With r²SCAN, we obtain for Mn6Zn2CN [P4/mmm] a mass density of 6.42 g/cm³, a decomposition energy ΔEd (compound minus competing phases) of -7 meV per atom, an atomisation energy per atom of 3.72 eV atom⁻¹ and a DOS at EF of 0.36 per eV per atom.